Simulation summary

zirconium oxide (space group P42/nmc), Ti at an interstitial site
functional: r2SCAN with HSE06 band edges
remark: further charges may be stable
(+4/+2) transition level above the valence band: 3.40 eV
(+4/+2) transition level below the conduction band: 2.30 eV
(+2/+1) double donor level above the valence band: 4.04 eV
(+2/+1) double donor level below the conduction band: 1.67 eV
(+1/0) donor level above the valence band: 4.22 eV
(+1/0) donor level below the conduction band: 1.48 eV

Ag4Ca3In2 (space group C2/m), (2 0 -1) facet, CaAg-terminated, with Ag beneath
functional: r2SCAN meta-GGA
specific surface energy: 0.79 J/m²

Fe3NPd (space group Pm-3m), (1 1 0) facet, terminated by half a layer of Fe, with FePdN beneath
functional: r2SCAN meta-GGA
specific surface energy: 2.10 J/m²

Ba3Mn2O9Pt (space group R-3m), (10-11) facet, BaO-terminated, with Ba beneath, from the bulk band edges
functional: HSE06 hybrid DFT
electron affinity: 1.31 eV